GFN1-xTB (tight binding) gives Ga2Al5As7 [R3m] a volume per atom of 22.3 Å³ per atom.